Crystal	Space group	System	Functional	Remark	Result	expt.
Mg1 Mn1 Sn1	P4/nmm, tetragonal	-	LDA	-	density of states within about 0.2 eV of the Fermi energy 0.839 states/eV per atom; spin polarization near the Fermi level -26.47 %; maximum atom-resolved spin moment 3.114 Bohr magnetons	-
Au1 Ba4 Zn1	P4/mmm, tetragonal	fixed Ba4CuZn cell	HSE06	-	density of states within about 0.2 eV of the Fermi energy 0.927 states/eV per atom	-
Pt3 Si2 Sr1	P6/mmm, hexagonal	-	PBEsol	doubtful	density of states within about 0.2 eV of the Fermi energy 0.529 states/eV per atom	-
MnFe2ZnN	P4/mmm	-	HSE06	-	density of states within about 0.2 eV of the Fermi energy 0.273 states/eV per atom; spin polarization near the Fermi level -58.66 %; maximum atom-resolved spin moment 3.494 Bohr magnetons	-
Heusler MnCo2Si	Fm-3m	-	LDA	-	density of states within about 0.2 eV of the Fermi energy 0.289 states/eV per atom; average Fermi velocity 5.307 10⁵ m/s; spin polarization near the Fermi level 97.64 %; maximum atom-resolved spin moment 3.136 Bohr magnetons	ordered moment 3.6 μB (L21, for Mn)
Bi1 Sb3 Tl4	I4/mmm, tetragonal	fixed In4BiSb3 cell	rVV10	-	density of states within about 0.2 eV of the Fermi energy 0.505 states/eV per atom	-
NbV2	Fd-3m	-	LDA	-	density of states within about 0.2 eV of the Fermi energy 1.418 states/eV per atom	-
Cu1 Sn2	Fm-3m, cubic	-	MS-B86bl	doubtful	density of states within about 0.2 eV of the Fermi energy 0.492 states/eV per atom; average Fermi velocity 10.86 10⁵ m/s	-